Simulation summary

In the lab, bulk AlAs (F-43m) shows a band gap of 2.2 eV (0 K). r²SCAN predicts that the (110) facet of AlAs (4.0 Å film) has a calculated band gap of 2.3 eV.